Calculated properties

[SevenNet-l3i5 (machine-learned potential)] Ca2 O4 Zr1 (Pbam), H incorporated on the O sublattice (H_{O}) (5-fold site), sublattice concentration 1/16: energy of substitution = 5.38 eV
[DFT (PBEsol)] Ir1 Mo3 (Pm-3n), Sn incorporated on the Ir sublattice (Sn_{Ir}), sublattice concentration 1/8: energy of substitution = 0.58 eV
[r2SCAN+D3(BJ)] Mg3Nb6O11 (P-3m1), Ti substituting for Nb, 1 in 12: energy of substitution = -0.70 eV
[rVV10] At2 Hg1 (P42/nmc), In incorporated on the Hg sublattice (In_{Hg}), sublattice concentration 1/8: energy of substitution = -0.26 eV
[DFT (r2SCAN)] Ag1 Sn5 (Fmmm), Cd incorporated on the Ag sublattice (Cd_{Ag}), sublattice concentration 1/4: energy of substitution = 0.01 eV
[rVV10] Al3 Ru2 (I4/mmm), Co incorporated on the Ru sublattice (Co_{Ru}), sublattice concentration 1/10 (remark: doubtful: it includes the strain energy of another functional's geometry): energy of substitution = 0.42 eV
[DFT (r2SCAN)] D022 TiAl3, In incorporated on the Ti sublattice (In_{Ti}), sublattice concentration 1/16: energy of substitution = 3.14 eV
[DFT (r2SCAN)] Ge4 La3 Pd4 (C2/m), Ga incorporated on the Ge sublattice (Ga_{Ge}) (5-fold site), sublattice concentration 1/12: energy of substitution = 0.08 eV
[hybrid DFT (HSE06)] H5 Pt1 Rb3 (P4/mbm), Ga incorporated on the Pt sublattice (Ga_{Pt}), sublattice concentration 1/4 (remark: doubtful: two programs disagree under PBEsol): energy of substitution = 2.76 eV
[DFT (r2SCAN)] Ba1 Pd6 Si4 (P-6m2), As incorporated on the Si sublattice (As_{Si}) (8-fold site), sublattice concentration 1/12: energy of substitution = 0.29 eV
[DFT (PBEsol)] Pd1 Rh2 (I4/mmm), Cu incorporated on the Rh sublattice (Cu_{Rh}), sublattice concentration 1/18: energy of substitution = 0.13 eV
[OFR2] Ge1 Mg2 O8 Sn2 (C2/m), Sb incorporated on the Sn sublattice (Sb_{Sn}), sublattice concentration 1/4 (remark: doubtful: it includes the strain energy of another functional's geometry): energy of substitution = 1.87 eV
[BEEF-vdW] Hf2 N6 Nb3 Ta1 (P3m1), Zr incorporated on the Hf sublattice (Zr_{Hf}) (site 1 of 2), sublattice concentration 1/8 (remark: doubtful: it includes the strain energy of another functional's geometry): energy of substitution = 0.04 eV
[hybrid DFT (HSE06)] Ge1 Ni1 Sr2 (R3m), Al incorporated on the Ge sublattice (Al_{Ge}), sublattice concentration 1/7: energy of substitution = 0.89 eV
[SevenNet-l3i5 (machine-learned potential)] L12 Ni3Ge (Pm-3m), Si substituting for Ge, 1 in 8: energy of substitution = -0.72 eV
[DFT (r2SCAN)] Ir1 Nb1 (P4/mmm), Na incorporated on the Nb sublattice (Na_{Nb}), sublattice concentration 1/16: energy of substitution = 2.83 eV